Computed values

DFT-r2SCAN run on kesterite Cu2MgSnSe4 finished: r2SCAN electronic dielectric constant = 11.27
DFT-r2SCAN run on beta-Ca3Al2N4 finished: crystallographic density D_x = 3.21 g/cm^3, decomposition energy ΔE_d (compound minus competing phases) = -10 meV per atom, cohesive energy = 4.96 eV atom⁻¹; vs experiment: Ca3Al2N4 (monoclinic, first polymorph): density 3.097 g/cm³ (single crystal, calculated from X-ray cell)
r²SCAN+rVV10 run on BeP2 in I41/amd finished: shear modulus G = 78 GPa, Young's modulus E = 186 GPa
an optimally tuned hybrid with spin-orbit coupling run on rhombohedral AlSe in R3m finished: calculated energy band gap = 2.22 eV
DFT-r2SCAN run on TiVB3 in Cmcm, (101) surface finished: E_vac − E_F = 4.42 eV
DFT-r2SCAN run on monoclinic Mg2Ge3O8 in C2/m, temperature: 300 finished: highest principal lattice thermal conductivity (LTC) at 300 K from an r2SCAN phonon BTE calculation = 27.68 W/(m K), isotope-pure κ_ph at T = 300 K, averaged over directions (BTE, r2SCAN) = 23.55 W/(m K), fractional four-phonon contribution to the inverse lifetime of heat-carrying phonons at 300 K from Boltzmann transport theory at the r2SCAN level = 2.1 %, phonon MFP at 50% of cumulative κ_L at 300 K from the Boltzmann transport equation with r2SCAN = 97.1 nm, κ_lat along the a axis at 300 K from the phonon Boltzmann equation in r2SCAN = 21.18 W/(m K), lattice thermal cond. κ_latt ∥ b (T = 300 K, r2SCAN, Boltzmann eq.) = 27.68 W/(m K)
DFT-r2SCAN run on tetragonal BaPdIn6 in P4/mmm finished: incompressibility = 53 GPa
DFT-r2SCAN run on tetragonal MgZn3Se4 in I-42m finished: crystallographic density D_x = 4.72 g/cm^3, decomposition energy ΔE_d (compound minus competing phases) = 11 meV per atom, cohesive energy = 3.02 eV atom⁻¹
DFT-HSE06 run on tetragonal PbBi2Nb2O9 in I4/mmm finished: magnetic moment = 0.00 μ_B/atom
DFT-r2SCAN run on tetragonal Sc4GeTe4 in I4/m finished: crystallographic density D_x = 5.15 g/cm^3, cohesive energy = 4.43 eV atom⁻¹, DOS at E_F = 0.349 per eV per atom
DFT-PBEsol run on (10-11) hexagonal V2AlN surface in P6_3/mmc finished: surface energy σ = 2.25 J m⁻²
r²SCAN+rVV10 run on (301) orthorhombic BaIn4Se7 surface in Pmn2_1 finished: surface energy σ = 0.55 J m⁻²
DFT-r2SCAN run on tetragonal Mg2HgZnS4 in I-42m finished: volume = 22.6 Å3/atom
DFT-HSE06 run on monoclinic AgZnGaS3 in Cc finished: calculated min. direct gap = 2.29 eV
Boltzmann equation in r²SCAN run on zinc-blende AlAs in F-43m finished: proportion of κ_L due to wave-like phonon tunnelling at 300 K (Boltzmann equation, r2SCAN) = 0.32 %, max/min LTC anisotropy at 300 K (DFT-r2SCAN + BTE) = 1.00, lowest directional κ_L at 300 K (r2SCAN, phonon BTE) = 101.93 W/(m K), mean relative phonon linewidth at 300 K (r2SCAN) = 0.3 %, average lattice thermal conductivity at 300 K from the Boltzmann transport equation with r2SCAN = 101.93 W/(m K); vs experiment: thermal conductivity 0.8 W/(cm K) (300 K)
DFT-r2SCAN run on orthorhombic Ca2ZnN in Cmcm finished: transport spin polarization (negative if minority spins dominate) = 0.00 %, minimum plasma energy ħω_p over all directions = 0.58 eV, maximum plasma frequency over all directions = 4.26 eV, ρλ = 26.4 10⁻¹⁶ Ω m², resistivity times electron mean free path along the axis where the product is smallest = 17.8 10⁻¹⁶ Ω m², resistivity–mean free path product along the least favorable axis = 430.1 10⁻¹⁶ Ω m²